DFT results

When Mg2Sc2N2SO (space group I4/mmm, No. 139) is calculated with HISS (remark: doubtful: the cell and its end members may not have kept one structure), the enthalpy of mixing ΔH_mix from the P4/mmm end members MgScNO and MgScNS is 56.34 meV per atom.